First-principles data

We ran r²SCAN on a Zn atom (bonded to 4 O; 3.80 Å from the defect) at an O vacancy holding one H (charge -1; as H on metal; the missing O was bonded to 1 In and 3 Zn; nearest metals Zn at 1.5 Å, Zn at 1.9 Å, In at 2.2 Å, Zn at 2.7 Å and Zn at 2.9 Å) in amorphous indium zinc oxide with an atomic In:Zn ratio of 1:3 (remark: not checked against measurements; a learned potential made the glass; it may ionize in a larger cell; metals trap two of the electrons, and in HSE06 such forms are almost never as stable as charge +1; without the cell's charged background, about 0.2 eV higher per unit of positive charge; with the core hole its sign may differ) and found that its initial-state contribution to the Zn 1s binding energy shift from the average over Zn atoms in the defect-free film is -0.13 eV and its ΔEB(Zn 1s, initial state) with respect to the same site in the defect-free cell is 0.03 eV. When polar orthorhombic (Pca21) HfO2 with La on 6.25% of the cation sites and compensating vacancies on 1.56% of the O sites ((001) film at -3% biaxial strain, one quasi-random Hf30La2O63 cell, uniform polarization reversal with oxygen crossing the cation planes, through Pbcm) is calculated with r²SCAN+rVV10 (remark: this method missed its lab check; real films switch at far lower fields), the intrinsic coercive field from the maximum slope of the switching path, forward is 30.1 MV/cm and the theoretical intrinsic coercivity from the steepest slope of the polarization-reversal path, backward is 31.4 MV/cm. When an unsupported GaN(100) film (NaCl structure, Fm-3m, 8 cation layers) (2×2 in-plane cell, uptake of 2 HF per face per 36 Å²) is calculated with r²SCAN on r²SCAN+rVV10 geometries (remark: not checked against measurements; the film left that phase as it relaxed, and what it became depends on the search), the surface excess energy per unit area relative to the parent crystal and gaseous HF at 0 K, averaged over both sides is -5.418 J m-2, the total energy minus the energies of bulk wurtzite (B4, P63mc) and isolated HF at 0 K is 177.5 meV per cation and the adsorption energy per HF relative to the bare film (negative if favorable) is -7.229 eV. When an N atom (in H3N2; bonded to H and N, and to 2 Al of the surface) of the adsorbed product of the step N2H4 → NHNH2* + H* (N2H4 dissociates at a bond to H) on pristine Al(111) (coverage = 0.91/nm2) is calculated with RPBE ΔSCF on r²SCAN+rVV10 geometries (remark: not checked against measurements; the product may have lower forms), the vacuum-referenced N 1s binding-energy shift (work function of the adsorbate-free surface added) vs. gas-phase N2H4 (N bonded to 2 H and N) is -2.10 eV. We ran ωB97M-V//r²SCAN+rVV10 on the reaction Zr* + 4 F* + 4 CH3COOH(g) → Zr vacancy + Zr(CH3COO)4(g) + 4 HF(g) at a top Zr atom (originally bonded to 6 F; already out on the surface, 6.4 Å from its lattice site) on m-ZrO2(-111) fluorinated to 18.0 F per nm² (restructured surface, 1.33 nm² supercell) (remark: r2SCAN+rVV10 missed its lab check on which materials etch; the surface has many rebuilt forms, and lower ones may exist; the surface is metastable, as it has a lower form) and found that its overall reaction energy per atom removed is 2.86 eV. We ran r²SCAN on an H atom (of a hydroxyl; nearest O at 1.016 and 1.56 Å; its O has Zn at 2.08 Å (which has 5 O), In at 2.10 Å (5 O), Zn at 2.22 Å (4 O)) at interstitial H (charge -1; as a hydroxyl; nearest metals Zn at 2.2 Å, In at 2.4 Å, Zn at 2.4 Å, Zn at 2.7 Å and Zn at 3.0 Å) in amorphous 1:1:2 indium-gallium-zinc oxide (remark: such values missed their lab check, which had only other elements; a learned potential made the glass; it may ionize in a larger cell; metals trap two of the electrons, and in HSE06 such forms are almost never as stable as charge +1) and found that its ²H quadrupolar coupling constant (C_Q) is 0.160 MHz and its quadrupole asymmetry parameter η is 0.19. We ran r²SCAN on an interstitial sodium atom in Pd2 Si1 (space group P-62m, hexagonal) (remark: not checked against measurements) and found that its heat of solution of Na from bulk sodium is 1.04 eV. When the reaction B-O + HCl → B-Cl + H-O of one molecule with one B-O bond in Si30B8O72 model of borosilicate glass with four B for every 15 Si (at a single typical bond 1.37 Å long, where the attacked boron has 3 B–O bonds and the leaving oxygen has 1 O–B and 1 O–Si bonds 131° apart) is calculated with r²SCAN+rVV10 (remark: this method missed its lab check on reaction energies; the glass is a bond-switching model), the change in Gibbs free energy on reaction at 1 bar per gaseous species and 25 °C is 1.06 eV, the change in Gibbs free energy on reaction at 1 bar per gaseous species and 400 °C is 1.62 eV and the change in Gibbs free energy on reaction at 1 bar per gaseous species and 900 °C is 2.34 eV. When a wurtzite-type AlN(0001) capacitor with Ni-terminated NiSi2(001) electrodes at zero bias (8 cation planes thick, fluorite-type NiSi2 strained to fit the film, abrupt single-domain model, polarized from bottom to top, with one N vacancy in the outermost layer at the bottom interface, one per 75 Å², neutral cell) is calculated with LDA on r²SCAN+rVV10 geometries (remark: not checked against measurements; an electrode reconstructed), the E_f(vacancy) (vs. N2 at 0 K, uncorrected) is 3.16 eV. We ran r²SCAN ΔSCF on r²SCAN+rVV10 geometries on an N atom (in a molecule with no bond to the surface; bonded to 2 C and Si; accepting an H bond from O) of intact adsorbed SiH3(NiPr2) on OH-terminated amorphous Al2O3 (7.2 OH nm⁻²) (coverage = 0.90/nm2) (remark: its lab check passed, but had no case like this; one small patch, and a learned potential made the glass; the surface is metastable, as it has a lower form) and found that its binding energy Eb of the nitrogen 1s level with respect to the vacuum level of the surface without adsorbates (calibrated to one measured line) is 403.65 eV. We ran LAK ΔSCF on r²SCAN geometries on a Ga atom (neighbours O at 1.89, 1.92, 1.96 and 2.01 Å; H at 1.67 Å; nearest metal In at 3.13 Å; 1.67 Å from the defect) at interstitial H (charge -1; as H on metal; nearest metals Ga at 1.7 Å, In at 1.9 Å, Ga at 2.8 Å, Ga at 3.0 Å and Ga at 3.0 Å) in amorphous In-Ga-Zn oxide (In:Ga:Zn = 2:3:1) (remark: not checked against measurements; a learned potential made the glass; usually not the lowest form at this charge; without the cell's charged background, about 0.2 eV higher per unit of positive charge) and found that its Ga 2p chemical shift in binding energy, referenced to the average of all Ga sites in the defect-free film is 0.07 eV. When rhenium diffusion via vacancies in Si1 Ti1 (space group Pnma, orthorhombic) (on the Ti site, paired with a V_Ti, axes b < c < a) is calculated with r²SCAN (remark: not checked against measurements; activation energies built on it missed their lab check), the energy barrier for migration parallel to [010] is 3.56 eV, the upper limit on the migration energy for diffusion in all three dimensions is 3.75 eV and the highest saddle-point energy for solute jumps, relative to the most stable solute–vacancy pair is 3.56 eV. When an O atom (neighbours In at 2.17 Å (which has 5 O), In at 2.18 Å (4 O), In at 2.26 Å (6 O), In at 2.30 Å (6 O); 3.77 Å from the defect) at an O vacancy (charge 0; the missing O was bonded to 2 In and 1 Zn; nearest metals In at 1.5 Å, In at 1.9 Å, Zn at 2.1 Å, Zn at 3.6 Å and In at 3.6 Å) in amorphous indium zinc oxide with an atomic In:Zn ratio of 2:1 is calculated with LAK with a full core hole on r²SCAN geometries (remark: such values missed their lab check; a learned potential made the glass; includes a lasting rearrangement of the glass), the O K-edge XANES onset shift (same atom, with defect minus without) is -0.02 eV and the defect-induced shift of the same atom's O K-edge absorption centroid is -0.06 eV. When the band of the bend of SH bonded to Ge (2 modes per cell) at the reacting site after the step S-H* + Hf(NMe2)4 → S-Hf(NMe2)3* + HNMe2 on Ge(100)-(2×1), with one SH and one H on each dimer, and every SH on the same side of the row (1.3 nm² cell) is calculated with PBEsol (remark: not checked against measurements; the product may have lower forms; rough, from few k-points), the IR intensity per cell summed over both in-plane directions is 310 km/mol. We ran HSE06+D3(BJ) on a W vacancy (V_W) close to the interface between h-BN and the underlying monolayer WSe2 (3.2 Å into monolayer WSe2 from interface 2, site bonded to 6 Se) (remark: one site in one model; includes a wider rearrangement of the stack; the carrier is trapped on other atoms nearby; not converged with the cell's size; this method missed its lab check) and found that its effective correlation energy U_eff at charge state 0 is 0.60 eV, its effective correlation energy U_eff at charge state -1 is 0.63 eV and its effective correlation energy U_eff at charge state -2 is 0.67 eV. When a sulfur dopant on an oxygen site next to a barium dopant on a hafnium site in baddeleyite-type HfO2 (charge +1, spin 1/2, on the O site with 3 Hf at a mean 2.08 Å, about C1 symmetry, nucleus: O with 1 S at 1.66 Å, 2 Hf at 2.19 to 2.27 Å and 1 Ba at 2.59 Å, 1.66 Å from the atom with the most spin) is calculated with r²SCAN on HSE06 geometries (remark: this charge is never the stable one), the ¹⁷O nuclear quadrupole coupling e²Qq/h is -7.78 MHz and the integrated spin magnetization in the atom's Voronoi volume is 0.119 electrons. When an O atom (bonded to 2 In and 1 Ga at 1.85 to 2.36 Å) in amorphous indium gallium oxide with an atomic In:Ga ratio of 1:5 (non-defective cell, melt-quench realization 8) is calculated with r²SCAN (remark: such values missed their lab check; a learned potential made the glass), the ¹⁷O quadrupole coupling constant (C_Q) is 4.71 MHz and the quadrupole asymmetry parameter η is 0.76. We ran LDA on Be-Hf co-doped wurtzite GaN with 8.33% Be and 8.33% Hf on the cation sites (no applied stress, one SQS realization with cell contents Ga40Be4Hf4N48, uniformly poled (one domain)) (remark: not checked against measurements) and found that its e33 is 1.02 C/m2, its e31 is -0.47 C/m2, its e15 is -0.29 C/m2 and its substrate-clamped piezoelectric coefficient (e31,f) is -0.79 C/m2. We ran rev-vdW-DF2 on the reaction Rh(acac)(cod)(g) → Rh(s) + Hacac(g) + 4 C2H2(g) + 3/2 H2(g) (Hacac: acetylacetone (enol), acac: acetylacetonate, cod: 1,5-cyclooctadiene) (remark: this method missed its lab check, putting depositions too far uphill) and found that its ZPE-uncorrected reaction energy (electronic energies only) is 9.77 eV, its Gibbs reaction energy at 200 °C, all gases at 1 bar each is 4.61 eV, its Gibbs reaction energy at 300 °C, all gases at 1 bar each is 3.70 eV and its Gibbs reaction energy at 400 °C, all gases at 1 bar each is 2.78 eV. When rutile GeO2:Mo (P42/mnm) with Mo_Ge on 4.17% of Ge sites, 1.5×10²¹ cm⁻³ (neutral dopants in a periodic supercell, undoped r2SCAN lattice parameters, without SOC) is calculated with LAK on r²SCAN geometries (remark: not checked against measurements), the calculated centre of the second-lowest majority-spin Mo d defect level in the gap relative to the valence-band edge is 1.93 eV, the calculated bottom of the second-lowest majority-spin Mo d level in the gap (above the valence band edge) is 1.91 eV, the calculated top of the second-lowest majority-spin Mo d level in the gap (above the valence band edge) is 1.96 eV, the occupation of the second-lowest majority-spin Mo d level in the band gap is 100 % and the share on Mo of the second-lowest majority-spin Mo d level in the gap is 70 %. We ran PBEsol on substitutional B on a Si site at the C54 TiSi2(001)/bcc Ta(110) coincidence interface (one solute per 1.18 nm² of interface, 6:15 commensurate surface cells, twist angle 10.7°, in-plane strains of 1.6% and 0.2% in Ta, axes chosen so that a < b < c) (remark: the same calculation in r2SCAN missed its lab check; an idealized interface, with no sites tried inside the Ta; may depend strongly on the coverage; the conductor would break within itself first) and found that its Rice-Wang change in cleavage work per impurity atom (negative when embrittling), impurity left on the Ta side of the cleaved interface is 0.57 eV. When W-N scission by HF at an oxidized W nitride surface (aqueous, cluster model WO2(OH)-NHWO2OH) (extra explicit waters: 3, etchant: 1 M, path: new group binds to the metal first) is calculated with PBE0-D3(BJ)/SMD//B3LYP-D4 (remark: this method missed its lab check; the metal has fewer neighbors than in many solids, so may react far more easily than its film; the metal may hold too few waters; ωB97M-V's barriers on metals are below measured ones; forms with a further bridge, which can be much lower, were left out), the ΔG‡(25 °C, largest rise from reactants or any earlier minimum) is 14.9 kJ/mol and the log10 of the pseudo-first-order Eyring rate constant per bond in s⁻¹ at 25 °C and 1 mol/L etchant is 10.2. When the reaction SiHI3* → SiHI2* + I* on Mo/Si-terminated tetragonal MoSi2(110) is calculated with optB88-vdW//rev-vdW-DF2 (remark: not checked against measurements), the ΔE_rxn (species adsorbed separately) is -0.57 eV. When a titanium dopant on an aluminum site next to a scandium dopant on an aluminum site in wurtzite AlN (charge -1, spin 1, about Cs symmetry, nucleus: Al with 4 N at 1.81 to 1.91 Å, 3.18 Å from the atom with the most spin, mean of 2 alike) is calculated with r²SCAN on HSE06 geometries, the ²⁷Al quadrupolar coupling constant is -3.88 MHz and the integrated spin magnetization in the atom's Voronoi volume is 0.010 electrons. We ran DD-PBE0 on chlorine substituting for oxygen in amorphous indium gallium zinc oxide (In:Ga:Zn = 3:1:1) (remark: a learned potential made the glass; not checked against measurements; some of the neutral vacancies are shallow in r2SCAN, and may ionise in a larger cell) and found that its standard deviation over sites of the Fermi level, counted upwards from the conduction band minimum, at which the ion takes two electrons and parts into a neutral O vacancy and a distant ion (charge +1) is 0.37 eV. When HfO2:(Sr,W) in the polar Pca2₁ phase, on 3.12% and 3.12% of cation sites respectively (σ = 0, Hf30SrWO64 SQS (one configuration), monodomain, direction 1 = longest axis, direction 3 = +P defined from the fluorite structure) is calculated with PBEsol (remark: not checked against measurements), the e33 is -1.42 C/m2, the e31 is -1.97 C/m2, the e32 is -1.47 C/m2, the e15 is -0.26 C/m2 and the e24 is 0.70 C/m2. When a titanium dopant on an aluminum site in Al1 Ir1 (space group Pm-3m, cubic) is calculated with optB86b-vdW on r²SCAN geometries (remark: not checked against measurements), the Ti impurity formation energy, referenced to bulk Ti and bulk Al is 0.09 eV. When InP (F-43m) with F on 3.12% of the P sites (6.1×10²⁰ cm⁻³) (periodic array of neutral dopants, at the undoped r2SCAN+rVV10 lattice, site symmetry mm2, no spin-orbit coupling) is calculated with LAK on r²SCAN geometries (remark: not checked against measurements; another form is close in energy, and other methods may prefer it; other states lie between the host-like edges), the calculated Eg(doped) − Eg(undoped), taken between host-like band edges is 0.174 eV. We ran r²SCAN on a tin dopant on a lanthanum site in hexagonal La2O3 (spin magnetic moments of 0 and 1 μB in charge states +1 and 0, respectively, metastable in charge state +1) (remark: one charge is never the lowest (negative U); the host also self-traps holes; such energies were too low in their lab check) and found that its vertical transition energy for radiative hole capture, initial charge state 0 is 0.94 eV and its Franck-Condon photoionization energy for hole release from charge +1 is 3.37 eV. We ran HSE06 on r²SCAN geometries on P63mc 4H-SiC with 6.25% Zn occupancy of the Si sublattice (3.0×10²¹ cm⁻³) (ordered array of neutral impurities on hexagonal (h) sites, 4 nearest-neighbor C, pure host's r2SCAN lattice, local symmetry 3m, spin-orbit coupling neglected) (remark: not checked against measurements; another form is close in energy, and other methods may prefer it; unreliable, as the coarse k-mesh may polarize the carriers falsely; its carriers are neither clearly free nor bound) and found that its Ec(minority spin) − Ec(majority spin) is 0.005 eV. We ran HSE06 on an interstitial lithium atom next to a hafnium dopant on a silicon site in α-quartz SiO2 (space group P3221, trigonal) (charge 0, spin 1/2, about C2 symmetry, nucleus: Li with 4 O at 1.82 to 1.98 Å and 1 Si at 2.57 Å, part of the defect, 2.9 Å from the atom with the most spin) (remark: this charge is never the stable one) and found that its smallest-magnitude principal component of the ⁷Li HFC tensor is 8.75 MHz, its intermediate-magnitude principal component of the ⁷Li HFC tensor is 9.26 MHz and its A(⁷Li) principal value (largest in magnitude) is 11.1 MHz. We ran HISS on a carbon dopant on an oxygen site in wurtzite ZnO (spin magnetic moments of 0 and 1 μB in charge states +6 and +5, respectively, metastable in charge state +6) (remark: one charge is never the lowest (negative U); an unsure charge correction; such values missed their lab check) and found that its relaxation energy in charge state +6, from the equilibrium geometry of charge state +5 is 1.71 eV.